Relaxed structures from a DFT study of the ligand transfer F* + AlH(CH3)2 → H* + AlF(CH3)2, which hands H to a top Al atom (originally bonded to 5 F) on amorphous AlF3

They can include metastable forms and reference structures, such as a clean host or a free molecule. Learned potentials proposed many of the starting structures, and made any amorphous part.

A slab (Al27C2F78H7), relaxed in r2SCAN+rVV10 with the first 46 atoms held:
114
Lattice="11.8 0 0 0 11.8 0 0 0 27.5" pbc="T T F"
F 4.232 4.825 6
F 7.532 1.779 6.13
F 10.342 5.325 6.443
F 2.016 9.974 6.829
F 7.903 9.888 6.899
Al 4.697 4.267 7.444
F 6.122 3.341 7.53
Al 11.364 5.458 7.707
F 3.71 11.646 7.723
Al 7.35 1.844 7.753
F 1.009 4.67 7.779
F 11.747 7.155 7.963
F 8.115 0.281 8.149
F 3.412 3.431 8.271
Al 2.283 10.611 8.316
F 5.844 1.202 8.478
F 8.47 3.032 8.482
Al 7.776 10.323 8.475
F 5.192 5.487 8.572
F 8.336 5.902 8.649
F 10.634 9.55 8.709
F 6.002 10.549 8.81
F 1.229 0.101 8.916
F 10.462 4.67 9.047
F 7.917 8.578 9.028
F 1.334 9.37 9.172
Al 4.735 11.797 9.189
F 10.519 0.716 9.45
Al 11.653 8.364 9.37
F 3.644 1.397 9.634
Al 8.75 4.389 9.651
F 3.485 10.546 9.693
F 10.215 7.314 9.765
F 1.349 2.265 10.023
F 6.98 4.283 10.031
F 1.316 7.132 9.981
Al 8.42 7.184 9.966
Al 3.026 3.008 10.056
Al 0.193 0.911 10.196
F 8.186 10.702 10.195
F 4.612 3.821 10.345
F 2.213 4.594 10.252
F 6.625 6.798 10.317
F 7.722 1.379 10.414
Al 5.566 5.362 10.387
F 4.015 6.357 10.532
F 5.348 0.17 10.867
F 8.839 5.689 10.896
F 9.255 3.338 10.997
F 11.446 9.013 11.118
Al 2.305 6.206 11.164
Al 8.423 0.207 11.384
F 8.61 8.212 11.448
F 0.512 11.413 11.364
F 11.163 1.868 11.514
F 3.309 2.444 11.743
F 0.698 5.879 11.866
F 9.893 11.109 11.912
F 5.32 9.731 12.037
F 5.813 5.038 12.155
F 2.442 7.599 12.292
F 11.054 4.205 12.532
F 3.022 5.157 12.545
Al 11.383 10.182 12.457
F 7.125 11.537 12.49
F 3.459 11.656 12.492
F 8.907 1.441 12.62
Al 9.995 2.827 12.554
F 5.247 7.335 12.643
Al 5.309 11.438 12.576
F 10.183 6.673 12.775
F 1.387 1.791 12.892
F 7.59 6.546 12.91
F 1.081 9.522 13.104
Al 3.206 1.504 13.237
Al 8.841 7.839 13.189
F 5.013 1.242 13.405
Al 11.608 5.704 13.365
F 10.135 9.142 13.382
F 7.405 8.92 13.545
Al 5.497 8.828 13.617
F 8.934 3.843 13.692
Al 6.021 6.04 13.651
F 11.626 11.5 13.875
F 10.896 2.118 14.001
F 0.481 7.207 13.995
Al 2.042 8.198 14.026
F 3.743 8.896 13.956
F 3.246 3.045 14.135
F 1.142 4.689 14.095
F 5.514 10.569 14.18
Al 0.591 1.212 14.328
Al 2.92 4.873 14.333
F 4.694 5.145 14.421
F 2.322 0.629 14.599
F 7.095 5.124 14.747
F 2.765 6.626 14.653
F 10.643 5.276 14.8
F 8.882 6.987 14.836
F 5.869 7.499 14.819
Al 8.868 5.139 14.998
F 1.712 8.921 15.496
F 0.822 2.198 15.75
H 2.674 4.455 15.958
F 8.877 4.557 16.533
H 3.967 1.821 16.738
Al 1.854 3.272 16.927
H 11.63 4.801 17.273
C 3.246 2.063 17.523
H 2.832 1.115 17.879
C 0.504 4.235 17.918
H 3.811 2.497 18.352
H 11.68 3.557 18.507
H 0.956 4.944 18.617

A slab (Al27C2F78H7), relaxed in r2SCAN+rVV10 with the first 46 atoms held:
114
Lattice="11.8 0 0 0 11.8 0 0 0 27.5" pbc="T T F"
F 4.232 4.825 6
F 7.532 1.779 6.13
F 10.342 5.325 6.443
F 2.016 9.974 6.829
F 7.903 9.888 6.899
Al 4.697 4.267 7.444
F 6.122 3.341 7.53
Al 11.364 5.458 7.707
F 3.71 11.646 7.723
Al 7.35 1.844 7.753
F 1.009 4.67 7.779
F 11.747 7.155 7.963
F 8.115 0.281 8.149
F 3.412 3.431 8.271
Al 2.283 10.611 8.316
F 5.844 1.202 8.478
F 8.47 3.032 8.482
Al 7.776 10.323 8.475
F 5.192 5.487 8.572
F 8.336 5.902 8.649
F 10.634 9.55 8.709
F 6.002 10.549 8.81
F 1.229 0.101 8.916
F 10.462 4.67 9.047
F 7.917 8.578 9.028
F 1.334 9.37 9.172
Al 4.735 11.797 9.189
F 10.519 0.716 9.45
Al 11.653 8.364 9.37
F 3.644 1.397 9.634
Al 8.75 4.389 9.651
F 3.485 10.546 9.693
F 10.215 7.314 9.765
F 1.349 2.265 10.023
F 6.98 4.283 10.031
F 1.316 7.132 9.981
Al 8.42 7.184 9.966
Al 3.026 3.008 10.056
Al 0.193 0.911 10.196
F 8.186 10.702 10.195
F 4.612 3.821 10.345
F 2.213 4.594 10.252
F 6.625 6.798 10.317
F 7.722 1.379 10.414
Al 5.566 5.362 10.387
F 4.015 6.357 10.532
F 5.35 0.169 10.867
F 8.84 5.689 10.896
F 9.255 3.338 10.997
F 11.445 9.013 11.117
Al 2.306 6.206 11.164
Al 8.423 0.207 11.384
F 8.609 8.211 11.449
F 0.511 11.413 11.364
F 11.163 1.867 11.514
F 3.309 2.445 11.743
F 0.698 5.88 11.866
F 9.893 11.109 11.911
F 5.322 9.731 12.038
F 5.812 5.037 12.155
F 2.442 7.598 12.292
F 11.054 4.206 12.53
F 3.022 5.156 12.546
Al 11.382 10.181 12.456
F 7.126 11.537 12.491
F 3.459 11.657 12.487
F 8.908 1.44 12.62
Al 9.994 2.828 12.554
F 5.249 7.334 12.643
Al 5.31 11.438 12.576
F 10.184 6.674 12.775
F 1.386 1.795 12.893
F 7.591 6.544 12.912
F 1.08 9.521 13.101
Al 3.206 1.503 13.235
Al 8.84 7.839 13.189
F 5.013 1.241 13.405
Al 11.607 5.704 13.365
F 10.134 9.142 13.382
F 7.404 8.92 13.545
Al 5.498 8.828 13.617
F 8.934 3.844 13.691
Al 6.02 6.038 13.652
F 11.624 11.499 13.873
F 10.897 2.12 14.002
F 0.481 7.208 13.996
Al 2.043 8.199 14.024
F 3.744 8.894 13.955
F 3.246 3.042 14.137
F 1.14 4.688 14.095
F 5.512 10.569 14.182
Al 0.591 1.21 14.326
Al 2.918 4.872 14.335
F 4.692 5.145 14.423
F 2.321 0.623 14.592
F 2.762 6.625 14.656
F 7.093 5.123 14.752
F 10.642 5.275 14.799
F 8.882 6.987 14.836
F 5.868 7.498 14.82
Al 8.867 5.14 14.999
F 1.714 8.93 15.49
F 0.824 2.182 15.757
H 2.667 4.446 15.959
F 8.882 4.56 16.534
H 3.694 1.487 16.76
Al 1.843 3.268 16.936
H 11.584 4.758 17.273
C 3.245 2.083 17.558
C 0.48 4.218 17.92
H 4.053 2.647 18.03
H 2.868 1.379 18.305
H 11.678 3.534 18.527
H 0.92 4.949 18.605

A slab (Al27C2F78H7), relaxed in r2SCAN+rVV10 with the first 46 atoms held:
114
Lattice="11.8 0 0 0 11.8 0 0 0 27.5" pbc="T T F"
F 4.232 4.825 6
F 7.532 1.779 6.13
F 10.342 5.325 6.443
F 2.016 9.974 6.829
F 7.903 9.888 6.899
Al 4.697 4.267 7.444
F 6.122 3.341 7.53
Al 11.364 5.458 7.707
F 3.71 11.646 7.723
Al 7.35 1.844 7.753
F 1.009 4.67 7.779
F 11.747 7.155 7.963
F 8.115 0.281 8.149
F 3.412 3.431 8.271
Al 2.283 10.611 8.316
F 5.844 1.202 8.478
F 8.47 3.032 8.482
Al 7.776 10.323 8.475
F 5.192 5.487 8.572
F 8.336 5.902 8.649
F 10.634 9.55 8.709
F 6.002 10.549 8.81
F 1.229 0.101 8.916
F 10.462 4.67 9.047
F 7.917 8.578 9.028
F 1.334 9.37 9.172
Al 4.735 11.797 9.189
F 10.519 0.716 9.45
Al 11.653 8.364 9.37
F 3.644 1.397 9.634
Al 8.75 4.389 9.651
F 3.485 10.546 9.693
F 10.215 7.314 9.765
F 1.349 2.265 10.023
F 6.98 4.283 10.031
F 1.316 7.132 9.981
Al 8.42 7.184 9.966
Al 3.026 3.008 10.056
Al 0.193 0.911 10.196
F 8.186 10.702 10.195
F 4.612 3.821 10.345
F 2.213 4.594 10.252
F 6.625 6.798 10.317
F 7.722 1.379 10.414
Al 5.566 5.362 10.387
F 4.015 6.357 10.532
F 5.318 0.177 10.878
F 8.827 5.689 10.912
F 9.314 3.32 10.957
Al 2.286 6.213 11.132
F 11.494 9.005 11.093
F 0.592 11.408 11.326
Al 8.425 0.2 11.378
F 11.225 1.863 11.513
F 8.584 8.19 11.46
F 3.248 2.479 11.796
F 9.954 11.136 11.783
F 0.721 5.88 11.942
F 5.251 9.751 12.058
F 5.9 5.066 12.165
F 2.473 7.54 12.332
F 3.062 5.121 12.437
Al 11.445 10.221 12.398
Al 10.043 2.783 12.531
F 11.064 4.212 12.549
F 7.099 11.557 12.481
F 3.423 11.694 12.539
F 8.961 1.388 12.594
Al 5.271 11.468 12.599
F 5.371 7.326 12.656
F 10.202 6.751 12.849
F 1.359 1.796 13.053
F 1.116 9.472 13.083
F 7.762 6.56 13.21
Al 8.893 7.979 13.211
Al 3.155 1.537 13.322
F 10.178 9.26 13.271
F 4.974 1.294 13.427
Al 11.545 5.694 13.426
F 8.867 3.722 13.533
F 7.368 8.995 13.472
Al 5.52 8.837 13.622
Al 6.124 6.023 13.7
F 11.635 11.451 13.767
F 10.921 2.143 13.989
Al 2.039 8.186 14.043
F 3.77 8.806 13.995
Al 2.946 4.917 14.132
F 0.485 7.166 14.076
F 1.178 4.71 14.205
F 5.481 10.584 14.194
F 3.209 3.161 14.265
F 4.685 5.178 14.393
Al 0.52 1.104 14.484
F 2.39 0.721 14.724
F 7.06 4.882 14.737
F 2.758 6.553 14.713
F 10.455 5.184 14.781
F 5.932 7.48 14.846
F 9.113 7.808 14.968
Al 8.789 4.498 15.165
F 1.732 8.894 15.518
F 0.303 1.304 16.095
F 8.876 3.166 16.12
H 8.636 5.714 16.295
Al 9.175 7.292 16.714
H 11.655 7.936 16.788
H 11.472 6.212 17.082
C 11.025 7.19 17.282
H 7.609 9.219 17.261
H 6.727 7.706 17.4
C 7.691 8.179 17.595
H 11.113 7.365 18.357
H 7.827 8.21 18.679

A slab (Al27C2F78H7), relaxed in r2SCAN+rVV10 with the first 46 atoms held:
114
Lattice="11.8 0 0 0 11.8 0 0 0 27.5" pbc="T T F"
F 4.232 4.825 6
F 7.532 1.779 6.13
F 10.342 5.325 6.443
F 2.016 9.974 6.829
F 7.903 9.888 6.899
Al 4.697 4.267 7.444
F 6.122 3.341 7.53
Al 11.364 5.458 7.707
F 3.71 11.646 7.723
Al 7.35 1.844 7.753
F 1.009 4.67 7.779
F 11.747 7.155 7.963
F 8.115 0.281 8.149
F 3.412 3.431 8.271
Al 2.283 10.611 8.316
F 5.844 1.202 8.478
F 8.47 3.032 8.482
Al 7.776 10.323 8.475
F 5.192 5.487 8.572
F 8.336 5.902 8.649
F 10.634 9.55 8.709
F 6.002 10.549 8.81
F 1.229 0.101 8.916
F 10.462 4.67 9.047
F 7.917 8.578 9.028
F 1.334 9.37 9.172
Al 4.735 11.797 9.189
F 10.519 0.716 9.45
Al 11.653 8.364 9.37
F 3.644 1.397 9.634
Al 8.75 4.389 9.651
F 3.485 10.546 9.693
F 10.215 7.314 9.765
F 1.349 2.265 10.023
F 6.98 4.283 10.031
F 1.316 7.132 9.981
Al 8.42 7.184 9.966
Al 3.026 3.008 10.056
Al 0.193 0.911 10.196
F 8.186 10.702 10.195
F 4.612 3.821 10.345
F 2.213 4.594 10.252
F 6.625 6.798 10.317
F 7.722 1.379 10.414
Al 5.566 5.362 10.387
F 4.015 6.357 10.532
F 5.317 0.178 10.879
F 8.827 5.689 10.912
F 9.317 3.318 10.955
Al 2.284 6.213 11.133
F 11.496 9.004 11.091
F 0.596 11.408 11.325
Al 8.427 0.199 11.375
F 11.228 1.865 11.513
F 8.586 8.193 11.458
F 3.249 2.48 11.797
F 9.958 11.137 11.774
F 0.721 5.882 11.951
F 5.251 9.752 12.058
F 5.903 5.066 12.165
F 2.475 7.54 12.334
F 3.061 5.12 12.438
Al 11.447 10.221 12.393
Al 10.044 2.783 12.528
F 7.1 11.56 12.48
F 3.423 11.695 12.546
F 8.968 1.382 12.593
F 11.064 4.214 12.556
Al 5.273 11.467 12.6
F 5.374 7.324 12.659
F 10.205 6.76 12.85
F 1.361 1.792 13.051
F 1.117 9.471 13.079
F 7.765 6.57 13.208
Al 8.894 7.984 13.21
Al 3.158 1.539 13.323
F 10.181 9.267 13.264
F 4.976 1.295 13.43
Al 11.537 5.697 13.437
F 8.867 3.704 13.534
F 7.368 9.002 13.467
Al 5.524 8.835 13.622
Al 6.135 6.021 13.703
F 11.638 11.449 13.764
F 10.925 2.141 13.99
Al 2.041 8.188 14.043
F 3.774 8.805 13.993
Al 2.947 4.921 14.133
F 0.485 7.167 14.086
F 1.177 4.713 14.215
F 5.481 10.585 14.194
F 3.21 3.164 14.266
F 4.689 5.178 14.394
Al 0.524 1.098 14.481
F 2.39 0.729 14.73
F 7.075 4.88 14.73
F 2.76 6.556 14.718
F 10.434 5.189 14.784
F 5.939 7.481 14.848
F 9.116 7.841 14.966
Al 8.789 4.431 15.209
F 1.743 8.911 15.512
F 0.284 1.282 16.093
H 8.874 3.168 16.112
F 8.646 5.777 16.398
Al 9.21 7.461 16.744
H 11.565 6.472 16.924
H 11.657 8.221 16.908
C 11.067 7.379 17.279
H 6.782 8.075 17.296
H 7.806 9.505 17.325
C 7.769 8.443 17.588
H 11.162 7.383 18.369
H 7.821 8.394 18.679

A slab (Al27C2F78H7), relaxed in r2SCAN+rVV10 with the first 46 atoms held:
114
Lattice="11.8 0 0 0 11.8 0 0 0 27.5" pbc="T T F"
F 4.232 4.825 6
F 7.532 1.779 6.13
F 10.342 5.325 6.443
F 2.016 9.974 6.829
F 7.903 9.888 6.899
Al 4.697 4.267 7.444
F 6.122 3.341 7.53
Al 11.364 5.458 7.707
F 3.71 11.646 7.723
Al 7.35 1.844 7.753
F 1.009 4.67 7.779
F 11.747 7.155 7.963
F 8.115 0.281 8.149
F 3.412 3.431 8.271
Al 2.283 10.611 8.316
F 5.844 1.202 8.478
F 8.47 3.032 8.482
Al 7.776 10.323 8.475
F 5.192 5.487 8.572
F 8.336 5.902 8.649
F 10.634 9.55 8.709
F 6.002 10.549 8.81
F 1.229 0.101 8.916
F 10.462 4.67 9.047
F 7.917 8.578 9.028
F 1.334 9.37 9.172
Al 4.735 11.797 9.189
F 10.519 0.716 9.45
Al 11.653 8.364 9.37
F 3.644 1.397 9.634
Al 8.75 4.389 9.651
F 3.485 10.546 9.693
F 10.215 7.314 9.765
F 1.349 2.265 10.023
F 6.98 4.283 10.031
F 1.316 7.132 9.981
Al 8.42 7.184 9.966
Al 3.026 3.008 10.056
Al 0.193 0.911 10.196
F 8.186 10.702 10.195
F 4.612 3.821 10.345
F 2.213 4.594 10.252
F 6.625 6.798 10.317
F 7.722 1.379 10.414
Al 5.566 5.362 10.387
F 4.015 6.357 10.532
F 5.356 0.164 10.851
F 8.83 5.69 10.896
F 9.332 3.355 11.002
Al 2.307 6.221 11.124
F 11.448 8.962 11.116
F 0.487 11.365 11.322
Al 8.447 0.209 11.375
F 11.237 1.86 11.498
F 8.572 8.174 11.499
F 3.205 2.501 11.784
F 0.753 5.889 11.915
F 9.872 11.037 11.886
F 5.734 5.143 12.168
F 5.389 9.759 12.189
F 2.508 7.564 12.301
F 3.086 5.123 12.432
Al 11.362 10.136 12.446
F 7.134 11.603 12.489
F 3.468 11.704 12.502
F 9.007 1.413 12.579
Al 10.129 2.781 12.556
F 11.219 4.156 12.553
Al 5.312 11.546 12.57
F 10.202 6.611 12.806
F 7.567 6.506 12.947
F 1.361 1.624 12.997
F 1.071 9.452 13.091
Al 8.821 7.774 13.246
F 4.981 1.401 13.321
Al 3.153 1.526 13.293
Al 11.637 5.678 13.409
F 5.282 7.363 13.357
F 10.112 9.07 13.387
F 9.137 3.741 13.685
Al 6.136 5.851 13.798
F 7.372 8.841 13.763
F 11.577 11.359 13.803
F 3.646 9.087 13.893
Al 5.456 9.077 13.879
F 11.001 2.071 13.998
F 0.537 7.17 14.025
Al 2.064 8.209 14.017
Al 2.991 4.898 14.123
F 3.141 3.112 14.239
F 1.253 4.733 14.215
F 5.472 10.867 14.212
Al 0.557 0.985 14.484
F 7.21 4.638 14.474
F 4.711 4.963 14.464
F 2.888 6.582 14.622
F 2.429 0.685 14.718
F 8.893 6.825 14.843
F 10.722 5.207 14.851
Al 8.933 4.96 15.041
F 6.345 6.588 15.442
F 1.759 8.802 15.545
F 5.502 8.867 15.632
F 0.307 1.125 16.098
H 8.82 4.506 16.523
Al 5.887 7.601 16.861
H 8.246 8.561 17.115
H 4.106 5.835 17.328
H 3.359 7.431 17.271
C 4.245 6.886 17.606
C 7.51 8.105 17.783
H 7.993 7.238 18.243
H 7.321 8.821 18.588
H 4.248 6.908 18.699

A slab (Al26F77H), relaxed in r2SCAN+rVV10 with the first 46 atoms held:
104
Lattice="11.8 0 0 0 11.8 0 0 0 27.5" pbc="T T F"
F 4.232 4.825 6
F 7.532 1.779 6.13
F 10.342 5.325 6.443
F 2.016 9.974 6.829
F 7.903 9.888 6.899
Al 4.697 4.267 7.444
F 6.122 3.341 7.53
Al 11.364 5.458 7.707
F 3.71 11.646 7.723
Al 7.35 1.844 7.753
F 1.009 4.67 7.779
F 11.747 7.155 7.963
F 8.115 0.281 8.149
F 3.412 3.431 8.271
Al 2.283 10.611 8.316
F 5.844 1.202 8.478
F 8.47 3.032 8.482
Al 7.776 10.323 8.475
F 5.192 5.487 8.572
F 8.336 5.902 8.649
F 10.634 9.55 8.709
F 6.002 10.549 8.81
F 1.229 0.101 8.916
F 10.462 4.67 9.047
F 7.917 8.578 9.028
F 1.334 9.37 9.172
Al 4.735 11.797 9.189
F 10.519 0.716 9.45
Al 11.653 8.364 9.37
F 3.644 1.397 9.634
Al 8.75 4.389 9.651
F 3.485 10.546 9.693
F 10.215 7.314 9.765
F 1.349 2.265 10.023
F 6.98 4.283 10.031
F 1.316 7.132 9.981
Al 8.42 7.184 9.966
Al 3.026 3.008 10.056
Al 0.193 0.911 10.196
F 8.186 10.702 10.195
F 4.612 3.821 10.345
F 2.213 4.594 10.252
F 6.625 6.798 10.317
F 7.722 1.379 10.414
Al 5.566 5.362 10.387
F 4.015 6.357 10.532
F 5.322 0.178 10.879
F 8.839 5.691 10.893
F 9.294 3.354 11.011
Al 2.308 6.219 11.118
F 11.461 8.989 11.112
F 0.518 11.39 11.334
Al 8.425 0.208 11.39
F 8.628 8.206 11.447
F 11.196 1.863 11.516
F 3.239 2.469 11.796
F 0.755 5.855 11.905
F 9.887 11.083 11.889
F 5.311 9.754 12.053
F 5.818 5.043 12.156
F 2.486 7.557 12.306
F 3.097 5.128 12.426
Al 11.395 10.169 12.442
F 7.106 11.57 12.494
F 3.436 11.676 12.547
F 8.934 1.437 12.611
Al 10.044 2.813 12.582
F 11.133 4.181 12.572
F 5.277 7.341 12.643
Al 5.285 11.471 12.6
F 10.225 6.65 12.773
F 7.618 6.545 12.892
F 1.351 1.742 13.046
F 1.112 9.48 13.078
Al 8.873 7.824 13.188
Al 3.154 1.523 13.321
F 4.978 1.289 13.427
Al 11.633 5.689 13.396
F 10.158 9.114 13.369
F 7.421 8.917 13.537
Al 6.075 6.053 13.646
Al 5.528 8.842 13.619
F 8.982 3.854 13.696
F 11.602 11.405 13.799
F 10.921 2.11 14.011
F 0.529 7.185 14.01
Al 2.066 8.2 14.023
F 3.769 8.867 13.966
Al 2.993 4.91 14.118
F 1.247 4.706 14.18
F 5.517 10.582 14.193
F 3.227 3.143 14.251
F 4.718 5.14 14.411
Al 0.52 1.057 14.489
F 2.394 0.71 14.732
F 7.116 5.114 14.734
F 2.812 6.564 14.67
F 10.699 5.269 14.835
F 8.913 6.975 14.822
F 5.897 7.493 14.818
Al 8.906 5.107 15.067
F 1.752 8.873 15.51
F 0.286 1.234 16.101
H 8.875 4.595 16.534
